Crystal	Symmetry	Theory	Nearest-neighbour bond length d(Pd–Al) [angstrom]	Nearest-neighbour bond length d(Pd–Zn) [angstrom]
Pd5Zn2Al	Pbam	DFT (r2SCAN)	2.49	2.60